According to MACE-MPA-0 (machine-learned potential), Ni<sub>7</sub>TaAs<sub>2</sub> (I4/mmm) has a C<sub>44</sub> of 74.05 GPa, a Poisson's ratio (Hill) of 0.354, a v<sub>L</sub> (polycrystal) of 5.229 km s⁻¹, an isotropic aggregate V<sub>S</sub> of 2.483 km s⁻¹ and a Debye temperature (elastic) of 351.9 K.
At the PET-MAD-S 1.6 (machine-learned potential) level, Nb<sub>2</sub>TiSi<sub>2</sub> (P4/mbm) shows a C<sub>44</sub> of 113.0 GPa, a Poisson's ratio (Hill) of 0.216, a v<sub>L</sub> (polycrystal) of 7.067 km s⁻¹, an isotropic aggregate V<sub>S</sub> of 4.253 km s⁻¹ and a Debye temperature (elastic) of 560.5 K.
According to PBEsol, ZrPdNiSn (F-43m) has a C<sub>44</sub> of 64.11 GPa and a Poisson's ratio (Hill) of 0.411.
According to MACE-MPA-0 (machine-learned potential), Ga<sub>2</sub>AgSc<sub>2</sub> (P4/mbm) has a C<sub>44</sub> of 62.00 GPa, a Poisson's ratio (Hill) of 0.246, a v<sub>L</sub> (polycrystal) of 4.916 km s⁻¹, an isotropic aggregate V<sub>S</sub> of 2.855 km s⁻¹ and a Debye temperature (elastic) of 350.9 K.
At the r²SCAN level, Sr2La2CoTe2O12 (R-3) shows a C<sub>44</sub> of 53.38 GPa, a Poisson's ratio (Hill) of 0.289, a v<sub>L</sub> (polycrystal) of 5.394 km s⁻¹, an isotropic aggregate V<sub>S</sub> of 2.937 km s⁻¹ and a Debye temperature (elastic) of 413.8 K.
According to PET-OMat-S (machine-learned potential), CuAl2AsSe2 (I-4m2) has a C<sub>44</sub> of 41.89 GPa, a Poisson's ratio (Hill) of 0.290, a v<sub>L</sub> (polycrystal) of 5.009 km s⁻¹, an isotropic aggregate V<sub>S</sub> of 2.726 km s⁻¹ and a Debye temperature (elastic) of 320.1 K.
At the PET-OMat-S (machine-learned potential) level, Mo2Mn3Co (R-3m) shows a C<sub>44</sub> of 104.6 GPa, a Poisson's ratio (Hill) of 0.310, a v<sub>L</sub> (polycrystal) of 6.437 km s⁻¹, an isotropic aggregate V<sub>S</sub> of 3.380 km s⁻¹ and a Debye temperature (elastic) of 488.5 K.
According to SevenNet-l3i5 (machine-learned potential), Ta2Mo (P4/nmm) has a C<sub>44</sub> of 24.33 GPa, a Poisson's ratio (Hill) of 0.434, a v<sub>L</sub> (polycrystal) of 4.073 km s⁻¹, an isotropic aggregate V<sub>S</sub> of 1.391 km s⁻¹ and a Debye temperature (elastic) of 181.7 K.
According to PET-OMAD-S (machine-learned potential), Ir<sub>2</sub>HfY (P4/mmm) has a C<sub>44</sub> of 63.12 GPa, a Poisson's ratio (Hill) of 0.346, a v<sub>L</sub> (polycrystal) of 3.980 km s⁻¹, an isotropic aggregate V<sub>S</sub> of 1.933 km s⁻¹ and a Debye temperature (elastic) of 245.7 K.
At the PET-OMat-S (machine-learned potential) level, Rh3CoGa4 (P4/mmm) shows a C<sub>44</sub> of 70.57 GPa, a Poisson's ratio (Hill) of 0.341, a v<sub>L</sub> (polycrystal) of 5.052 km s⁻¹, an isotropic aggregate V<sub>S</sub> of 2.480 km s⁻¹ and a Debye temperature (elastic) of 348.0 K.
At the PBEsol+D3 level, InCs<sub>2</sub>Br<sub>5</sub> (P4/mmm) shows a C<sub>44</sub> of 6.07 GPa, a Poisson's ratio (Hill) of 0.308, a v<sub>L</sub> (polycrystal) of 2.425 km s⁻¹, an isotropic aggregate V<sub>S</sub> of 1.278 km s⁻¹ and a Debye temperature (elastic) of 125.7 K.
According to PET-OMat-S (machine-learned potential), IrIn5 (I4/mcm) has a C<sub>44</sub> of 24.12 GPa, a Poisson's ratio (Hill) of 0.303, a v<sub>L</sub> (polycrystal) of 3.385 km s⁻¹, an isotropic aggregate V<sub>S</sub> of 1.798 km s⁻¹ and a Debye temperature (elastic) of 209.7 K.
According to MACE-MPA-0 (machine-learned potential), GaIn<sub>2</sub>Te<sub>3</sub> (I4/mmm) has a C<sub>44</sub> of 13.87 GPa, a Poisson's ratio (Hill) of 0.308, a v<sub>L</sub> (polycrystal) of 3.127 km s⁻¹, an isotropic aggregate V<sub>S</sub> of 1.648 km s⁻¹ and a Debye temperature (elastic) of 177.9 K.
At the MACE-MPA-0 (machine-learned potential) level, Os<sub>3</sub>ZrB<sub>2</sub> (P6/mmm) shows a C<sub>44</sub> of 138.2 GPa, a maximum zone-centre phonon frequency ω<sub>max</sub> of the modelled cell of 705.0 cm-1, a Poisson's ratio (Hill) of 0.333, a v<sub>L</sub> (polycrystal) of 5.202 km s⁻¹, an isotropic aggregate V<sub>S</sub> of 2.602 km s⁻¹ and a Debye temperature (elastic) of 369.9 K.
According to PET-MAD-S 1.6 (machine-learned potential), PdRuSc<sub>2</sub> (P4/mmm) has a C<sub>44</sub> of 49.99 GPa, a Poisson's ratio (Hill) of 0.275, a v<sub>L</sub> (polycrystal) of 5.111 km s⁻¹, an isotropic aggregate V<sub>S</sub> of 2.847 km s⁻¹ and a Debye temperature (elastic) of 367.2 K.
At the PET-OMat-S (machine-learned potential) level, Ir<sub>3</sub>Ge (I4/mcm) shows a C<sub>44</sub> of 90.31 GPa, a Poisson's ratio (Hill) of 0.333, a v<sub>L</sub> (polycrystal) of 4.723 km s⁻¹, an isotropic aggregate V<sub>S</sub> of 2.366 km s⁻¹ and a Debye temperature (elastic) of 323.2 K.